| crystal | space group | case | functional | remark | result |
|---|---|---|---|---|---|
| amorphous GaZnO_x (Ga/Zn = 5/1) | - | Ga atom (bonded to 4 O; 2.90 Å from the defect) at an O vacancy holding one H (charge -1; as H on metal; the missing O was bonded to 2 Ga and 1 Zn; nearest metals Ga at 1.6 Å, Ga at 1.6 Å, Zn at 2.3 Å, Ga at 2.9 Å and Ga at 3.1 Å) | r²SCAN | such values missed their lab check; a learned potential made the glass; metals trap two of the electrons | C_Q(⁷¹Ga) 15.8 MHz; EFG asymmetry parameter η 0.47 |
| bixbyite Y2O3 | - | Ti_Y defect, q = +2, S = 1/2, 6-fold coordinated Y site with a mean O–Y distance of 2.28 Å, approximate C1 symmetry | r²SCAN on HSE06 geometries | - | total net spin on oxygen atoms 1.04 electrons; total net spin on titanium atoms -0.02 electrons; total net spin on yttrium atoms -0.03 electrons |
| body-centered tetragonal NbO2 | I41/a, tetragonal | Na_i defect | DD-RSH-CAM | - | nearest-neighbour Na–O distance, charge state +1 2.01 angstrom; nearest-neighbour Na–O distance, charge state 0 2.01 angstrom |
| amorphous GaZnO_x (Ga/Zn = 1/2) | - | Zn atom (bonded to 4 O; 2.51 Å from the defect) at an O vacancy (charge +2; the missing O was bonded to 1 Ga and 3 Zn; nearest metals Ga at 2.1 Å, Zn at 2.3 Å, Zn at 2.4 Å, Zn at 2.5 Å and Zn at 3.2 Å) | LAK on r²SCAN geometries | such values missed their lab check; a learned potential made the glass | ⁶⁷Zn NMR quadrupolar coupling parameter C_Q 25.2 MHz |
| amorphous InZnO_x (In/Zn = 2/1) | - | O atom (neighbours Zn at 1.97 Å (which has 4 O), Zn at 2.00 Å (4 O), In at 2.16 Å (6 O), In at 2.41 Å (5 O)), sample 5, generated by quenching, no defect introduced, smeared by 1 eV, energy axis anchored to the peak position measured for ZnO | r²SCAN with a full core hole | such values missed their lab check; a learned potential made the glass | O K-edge XANES onset energy at σ = 0.25 Mb 531.53 eV; E_centroid (O K-edge XAS, 528–548 eV) 538.25 eV; energy position of peak 1 of 3 in the O K-edge X-ray absorption near-edge structure 533.6 eV; hν at the 2nd of 3 O K-edge absorption maxima 536.8 eV; position of the 3rd of 3 oxygen K-edge X-ray absorption peaks 544.9 eV |
| a-In–Ga–Zn–O with cation ratio In:Ga:Zn = 2:1:2 | - | O atom (bonded to 3 In and 1 Ga at 2.10 to 2.37 Å), undefected host, quenched structure no. 7 | LAK on r²SCAN geometries | such values missed their lab check; a learned potential made the glass | electric quadrupole coupling constant C_Q of the O-17 nucleus -1.73 MHz |
| SiH2(NEt2)2 adsorbed on chlorinated rutile TiO2(110), with 2.6 terminal Cl and 2.6 bridging Cl per nm² | - | coverage 0.44 per nm², intact | rev-vdW-DF2//r²SCAN+rVV10 | not checked against measurements; the gap nearly closes, so it's sensitive to the cell and method; depends on the slab's thickness; at best metastable, as a reacted form is lower in r2SCAN+rVV10 | E_ads (negative for stable adsorption) -1.07 eV |
| a-In–Ga–Zn–O with cation ratio In:Ga:Zn = 3:2:1 | - | O atom (neighbours Ga at 2.03 Å (which has 4 O), Zn at 2.03 Å (4 O), In at 2.13 Å (4 O), In at 2.20 Å (6 O); 2.61 Å from the defect) at an O vacancy with one H 3.1 Å away (charge 0; as H on metal; the missing O was bonded to 2 In and 2 Ga; the metals nearest to the vacant site are Zn at 2.2 Å, In at 2.2 Å, In at 2.3 Å, In at 2.5 Å and Ga at 3.6 Å) | HSE06 on r²SCAN geometries | a learned potential made the glass; it may ionize in a larger cell; this form is never the stable one in HSE06 | s-projected atomic spin population (PAW sphere) 0.006 electrons; spin-up minus spin-down p occupancy of the atom's PAW sphere 0.044 electrons |
| interstitial oxygen in amorphous indium zinc oxide (In:Zn = 5:1) | - | site whose q = 0 relaxed structure is a peroxide, In–O distances 2.12 and 2.19 Å to one O and 2.18 and 2.42 Å to its partner, n-type limit with EF at the CBM, ½O2 reservoir | r²SCAN | a learned potential made the glass; not checked against measurements, and a related check on crystals missed; one site in one model | ΔEf (charge -2) 0.11 eV |
| single nickel adatom at an A-type step, with its square microfacet, on Ag(111) | - | - | transition-state theory on r²SCAN+rVV10 | this method missed its lab check on barriers; functionals disagree on its spin; the prefactor is assumed, and may be tenfold off | step-edge exchange rate per path for adatom descent at 25 °C 7e+08 s⁻¹; step-edge exchange rate per path for adatom descent at 100 °C 3.5e+09 s⁻¹; step-edge exchange rate per path for adatom descent at 250 °C 2.2e+10 s⁻¹; step-edge exchange rate per path for adatom descent at 400 °C 6e+10 s⁻¹ |
| vacant Ga site near the interface of pseudomorphic Al0.5Ga0.5N on GaN(0001) | - | 3.6-Å depth in GaN relative to interface 1, (0001) (Ga-polar) GaN face adjoining Al0.5Ga0.5N, bonded to 4 N atoms | HSE | one site in one model; shallow levels aren't counted; the defect moves or rebonds away from this site; includes a wider rearrangement of the stack | q(EF = E_VBM), GaN 4 e; equilibrium charge state with EF at the conduction band edge of GaN -3 e |
| Ni solute at the Cu(111)∥BLG coincidence-lattice interface | - | one solute per 0.66 nm² of interface, 12:13 surface-cell match, rotation angle 16.1°, graphene under -1.5% and -1.5% in-plane strain | r²SCAN+rVV10 | the same calculation in r2SCAN missed its lab check; an idealized interface, with no sites tried inside the graphene | Rice-Wang strengthening energy per solute atom (negative if embrittling) with the solute on the graphene fracture surface 3.72 eV; work-of-separation change per unit area (solute on the graphene free surface after fracture) 0.90 J/m^2 |
| InGaZnO4 (amorphous, low density, 5.53 g/cm³) | - | O atom (bonded to 3 Ga; to 4 Ga without the defect; 2.17 Å from the defect) at an O vacancy with one H 4.3 Å away (charge +1; as H on metal; the missing O was bonded to 3 Ga and 1 Zn; the metals nearest to the vacant site are Ga at 2.1 Å, Zn at 2.2 Å, Ga at 2.4 Å, Ga at 2.5 Å and Ga at 3.1 Å) | LAK on r²SCAN geometries | such values missed their lab check; a learned potential made the glass; the structure isn't a minimum in HSE06 | electric quadrupole coupling constant C_Q of the O-17 nucleus 5.78 MHz |
| the aqueous cleavage of the Si-H bond of Si(SiH3)2F-H (a cluster model of silicon) by acid hydrolysis with H3O⁺ | - | 3 further explicit waters, etchant at 1 mol/L, associative path | r²SCAN-D4/SMD//B3LYP-D4 | this method missed its lab check; no saddle was found, so a constrained structure stands in for it; probably too high, as the hydronium must stay beside the bond | ΔG‡(TS1) vs. separated reactants (Si–O formation, 25 °C) 75.8 kJ mol⁻¹ |
| the reaction CHC(CF3)O* → CC(CF3)O* + H* on Ir(100) | - | - | RPBE//rev-vdW-DF2 | not checked against measurements | ΔrE for separately adsorbed species 0.17 eV |
| a-In–Ga–Zn–O with cation ratio In:Ga:Zn = 2:1:1 | - | hydroxyl's O at interstitial H (charge +1) | r²SCAN with half a core hole | such values missed their lab check; a learned potential made the glass; some sites aren't minima in HSE06; some sites include a lasting rearrangement of the glass | shift in the centre of gravity of the O K-edge absorption with respect to the same atom in the absence of the defect, mean across 33 sites 1.42 eV; O K-edge absorption centroid shift relative to the same atom without the defect, minimum over 33 sites 0.98 eV; ΔE_centroid (O K-edge XAS, same atom with defect minus without, max over 33 sites) 1.77 eV; SD (1σ) of the shift in O K-edge XANES centroid energy over 33 sites 0.20 eV; mean O K-edge XAS centroid shift for the 7 sites bonded to 2 In and 1 Zn, relative to the same atom in the defect-free structure 1.50 eV; shift of the O K-edge absorption centroid relative to the same atom without the defect, mean over the 8 sites bonded to 3 In 1.39 eV |